{"compound": "a-SiO₂ (normal density, bond-switching model)", "system": "reaction Si-O + HCl → Si-Cl + H-O of one molecule with one Si-O bond, at one 1.61 Å bond picked as typical, with the attacked Si bonded to 4 O, and the leaving O to 2 Si at an angle of 146° to the bond", "method": "r2SCAN+rVV10", "remark": "the glass is a bond-switching model", "zero-point correction to the energy of the molecule beside the bond before it reacts (relative to the free gas and the empty glass) [eV]": 0.09}
{"compound": "bare hexagonal La2O3(0001)", "system": "ordered monolayer of the amine C10H6F17N (R-NH2 → RNH2*, R = 1H,1H,2H,2H-perfluorodecyl), 2.49 molecules per nm², 1 per cell", "method": "optB88-vdW on rev-vdW-DF2 geometries", "remark": "this kind of calculation missed its lab check; such changes were mostly too negative", "change in work function on coating (the step in the vacuum level, with no band bending) [eV]": -0.59}
{"compound": "amorphous oxide of In and Ga in the atomic ratio 1:5", "system": "O atom (bonded to 3 Ga; 3.25 Å from the defect) at an O vacancy holding one H (charge -1; as H on metal; the missing O was bonded to 3 Ga; nearest metals Ga at 1.4 Å, Ga at 1.9 Å, Ga at 2.0 Å, Ga at 3.2 Å and Ga at 3.5 Å)", "method": "LAK on r2SCAN geometries", "remark": "such values missed their lab check; a learned potential made the glass; metals trap two of the electrons, and in HSE06 such forms are almost never as stable as charge +1; the sign means little, as η is near 1", "quadrupole coupling C_Q of ¹⁷O [MHz]": -2.35}
{"compound": "Ni2Al3", "space_group": "P-3m1", "system": "Ag migration by the vacancy mechanism, on Al's site, paired with a vacancy of Al, rich limits set by the pure elements or spontaneous vacancies, ignoring other compounds", "method": "RPBE on r2SCAN geometries", "remark": "the same calculation in r2SCAN missed its lab check; an upper bound; diffusion in real samples may be far faster", "activation energy of diffusion with equilibrium vacancies (Ni-rich) [eV]": 2.46, "activation energy of diffusion with equilibrium vacancies (Al-rich) [eV]": 3.45}
{"compound": "anatase titanium(IV) oxide", "system": "yttrium-nitrogen pair (Y_Ti–N_O), in its lowest form at each charge", "method": "DD-r2SCAN", "remark": "the pair may not be bound; not checked against measurements", "lowest principal value of the elastic dipole (positive if it expands the crystal) (charge -2, Fermi level at the valence band top) [eV]": 21.0, "middle principal value of the elastic dipole (positive if it expands the crystal) (charge -2, Fermi level at the valence band top) [eV]": 26.9, "highest principal value of the elastic dipole (positive if it expands the crystal) (charge -2, Fermi level at the valence band top) [eV]": 29.9}
{"compound": "CH₂/CH₃-covered tetragonal MoSi₂(112) (Si-terminated, 6.5 CH₃/nm²)", "system": "1.24 nm² cell", "method": "optB88-vdW//rev-vdW-DF2", "remark": "the same calculation in rev-vdW-DF2 missed its lab check on clean surfaces; the surface itself rearranges; the layer has a lower arrangement that the search missed; may include a further rebuilding of the surface", "formation energy (against CH4(g) and H2(g)) [eV]": 0.88, "change in adsorption energy from the clean surface (positive if weaker) [eV]": 0.30}
{"compound": "reaction Ni(dmap)* → Ni* + dmap* on Al-terminated NiAl(100)", "system": "dmap: 1-dimethylamino-2-propoxide", "method": "rev-vdW-DF2", "remark": "this method puts whole depositions too far uphill", "reaction energy (each species adsorbed separately) [eV]": 0.17}
{"compound": "homogeneous gas-phase reaction of the Mo(N(CH₃)₂)4 precursor with Si₂H₆ (silylated product Mo(N(CH₃)₂)3(SiH₃), byproduct SiH₃N(CH₃)₂)", "method": "PW6B95-D3(BJ)//ωB97X-D3(BJ) (ωB97X-V for some structures)", "remark": "not checked against measurements", "activation enthalpy at 298 K (from separated reactants, triplet path) [kJ/mol]": 89.9}